DFT results

Q: What does HSE06@PBE give for PbHgSeTe in P3m1 (on the lattice of PbCdSeTe) (remark: doubtful: the step to a band edge, which was taken from another method's bands, may not hold here)?
A: The calculated energy gap is 0.22 eV.

Task: estimate the HSE06@PBE result for zinc-blende ZnS (+3% biaxial strain in the (001) plane).
Answer: calculated energy gap 2.91 eV
As measured, unstrained ZnS (zincblende, F-43m) has a band gap of 3.66 eV (300 K).